First-principles data

Cs2SrMnCl6 (space group Fm-3m) / r2SCAN+U+rVV10 / energy offset ΔE to the next same-spin valence band: 0.00 eV
Fe4As5O13 (space group P-1) / r2SCAN+U / energy offset ΔE to the next same-spin valence band: 0.02 eV / magnitude of the VBM offset between spin channels: 0.58 eV
HfTaVO6 (space group P42nm) / r2SCAN+U / energy offset ΔE to the next same-spin valence band: 0.00 eV
Cs2Bi2PuS6 (space group C2/m) / r2SCAN+rVV10 / energy offset ΔE to the next same-spin valence band: 0.19 eV
alpha-SrCr2O4 / r2SCAN+U / energy offset ΔE to the next same-spin valence band: 0.00 eV
Ac2ZnMnO6 (space group C2/m) / r2SCAN+U / energy offset ΔE to the next same-spin valence band: 0.00 eV
Ba3EuBr4F4 (space group P4mm) / r2SCAN+rVV10 / energy offset ΔE to the next same-spin valence band: 0.00 eV
MgRhF6 (space group P312) / DFT (r2SCAN) / energy offset ΔE to the next same-spin valence band: 0.00 eV
Ca3Th2PuAs6 (space group C2/m) / r2SCAN+rVV10 / energy offset ΔE to the next same-spin valence band: 0.08 eV
Ca2MnVO6 (space group P21/m) / r2SCAN+U / energy offset ΔE to the next same-spin valence band: 0.00 eV
LiPdF4 (space group P21/c) / DFT (r2SCAN) / energy offset ΔE to the next same-spin valence band: 0.00 eV
Sr2CeTaO6 (space group P21/c) / r2SCAN+U / energy offset ΔE to the next same-spin valence band: 0.00 eV